[PBEsol] hydroxylated (101) face of α-cristobalite SiO2 with 4.9 OH nm⁻² present as single silanols, band of the bend of OH bonded to Si and Y (one mode per cell) at the reacting site after the step Y-O-H* + HfCl4 → Y-O-HfCl3* + HCl (earlier: YCp3 binds at O-H and loses Cp as CpH, then H2O replaces the grafted group's Cp with OH, releasing CpH (twice)), lateral cell size 1.6 nm² (remark: not checked against measurements; another conformer than in r2SCAN+rVV10; one OH had gained or lost an atom beforehand, which the equation doesn't show; the product may have lower forms; rough, from few k-points): infrared intensity (per cell, summed over both in-plane directions) = 5.9 km/mol